Calculated properties

| Compound | System | Method | Remark | Intensity-weighted band center in the harmonic approximation [cm-1] |
|---|---|---|---|---|
| low-cristobalite SiO2(101) (single-silanol coverage: 4.9 nm⁻²) | band of the antisymmetric Mo-C stretch of C bonded to Mo and O (mixed with the skeletal bend at C bonded to Mo and O; skeletal bend at Mo bonded to five C and O; 3 modes per cell) at the reacting site after the step Mo(CO)6 → Mo(CO)5* + CO, supercell cross-section 1.6 nm² | rev-vdW-DF2 | such values missed their lab check in r2SCAN+rVV10; the product may have lower forms; less sure, as it couples to atoms that were held | 366 |